{"formula": "bcc Cr(110)/cubic SrS(100) contact, lattice match 2", "xc": "r²SCAN+rVV10 with HSE06 band edges", "remark": "this method failed a lab check: a barrier's change between two metals on one substrate", "electron barrier height [eV]": 0.0718, "hole barrier height [eV]": 3.34}
{"formula": "V/InAlAs2(001) contact", "xc": "r²SCAN with HSE06 band edges", "remark": "this method failed a lab check: a barrier's change between two contacts on one III–V crystal; this method failed a lab check: a barrier's change between two nitrides or other such compounds on Si or Ge", "electron barrier height [eV]": 0.644, "hole barrier height [eV]": 0.716}
{"formula": "Pt on CdSe(000-1)", "xc": "r²SCAN with HSE06 band edges", "remark": "this method failed a lab check: a barrier's change between two contacts on one III–V crystal; this method failed a lab check: a barrier's change between two nitrides or other such compounds on Si or Ge", "electron barrier height [eV]": 0.0536, "hole barrier height [eV]": 1.36, "experimental value": "Pt on CdSe: Schottky barrier for electrons 0.37 eV (300 K)"}
{"formula": "P4/mmm MnAl(001) on F-43m ZnSe(100)", "xc": "r²SCAN+rVV10 with HSE06 band edges", "remark": "this method failed a lab check: a barrier's change between two metals on one substrate", "electron barrier height [eV]": 1.28, "hole barrier height [eV]": 1.06}
{"formula": "fcc Ni(111)/cubic NaBr(100) contact", "xc": "r²SCAN+rVV10 with HSE06 band edges", "remark": "this method failed a lab check: a barrier's change between two metals on one substrate", "electron barrier height [eV]": 1.80, "hole barrier height [eV]": 3.53}
{"formula": "orthorhombic Cu3Sn(021)/SiC(110) (F-43m) contact", "xc": "r²SCAN+rVV10 with HSE06 band edges", "remark": "this method failed a lab check: a barrier's change between two metals on one substrate", "electron barrier height [eV]": 0.672, "hole barrier height [eV]": 1.55}
{"formula": "Re/GaAs(110) contact", "xc": "r²SCAN with HSE06 band edges", "remark": "this method failed a lab check: a barrier's change between two contacts on one III–V crystal; this method failed a lab check: a barrier's change between two nitrides or other such compounds on Si or Ge", "electron barrier height [eV]": 0.387, "hole barrier height [eV]": 0.838, "experimental value": "Re on GaAs: Schottky barrier for electrons 0.87 eV (film, 1e+16 carriers per cm³, MOCVD-grown GaAs, metal deposited in UHV, I-V)"}
{"formula": "single-layer WSSe (Se side down) in contact with Cu(111)", "xc": "r²SCAN+rVV10 with HSE06 band edges", "remark": "this method failed a lab check: a barrier's change between two contacts, against spectra", "electron barrier height [eV]": 0.763, "hole barrier height [eV]": 1.17}
{"formula": "single-layer ZrSe2 in contact with graphite", "xc": "r²SCAN+rVV10 with HSE06 band edges", "remark": "this method failed a lab check: a barrier's change between two contacts, against spectra", "electron barrier height [eV]": 0.224, "hole barrier height [eV]": 0.818}
{"formula": "hexagonal Tm(0001)/hexagonal AlN(0001)A contact", "xc": "r²SCAN+rVV10 with HSE06 band edges", "remark": "this method failed a lab check: a barrier's change between two metals on one substrate; 4f levels left out", "electron barrier height [eV]": 2.86, "hole barrier height [eV]": 2.79}
{"formula": "Fd-3m TiW(100) [bcc (100)] on Fm-3m MgO(100)", "xc": "r²SCAN+rVV10 with HSE06 band edges", "remark": "this method failed a lab check: a barrier's change between two metals on one substrate", "electron barrier height [eV]": 1.94, "hole barrier height [eV]": 4.75}
{"formula": "hexagonal Nd(0001)/cubic RuSi(110) contact", "xc": "r²SCAN+rVV10 with HSE06 band edges", "remark": "this method failed a lab check: a barrier's change between two metals on one substrate; 4f levels left out", "electron barrier height [eV]": 0.454, "hole barrier height [eV]": 0.242}
{"formula": "Pm-3m NbIr3(100) on Cm B4C(010)", "xc": "r²SCAN+rVV10 with HSE06 band edges", "remark": "this method failed a lab check: a barrier's change between two metals on one substrate", "electron barrier height [eV]": 2.19, "hole barrier height [eV]": 1.60}
{"formula": "V(110)/fluorite-structured CaF2(110) interface", "xc": "r²SCAN+rVV10 with HSE06 band edges", "electron barrier height [eV]": 2.88}
{"formula": "antifluorite Ir2P(100)/tetragonal ZrO2(001) contact", "xc": "r²SCAN+rVV10 with HSE06 band edges", "remark": "this method failed a lab check: a barrier's change between two metals on one substrate", "electron barrier height [eV]": 1.90, "hole barrier height [eV]": 3.79}
{"formula": "α2-Ti3Al(0001)/cubic SiGe(110) contact", "xc": "r²SCAN+rVV10 with HSE06 band edges", "remark": "this method failed a lab check: a barrier's change between two metals on one substrate", "electron barrier height [eV]": 0.602, "hole barrier height [eV]": 0.406}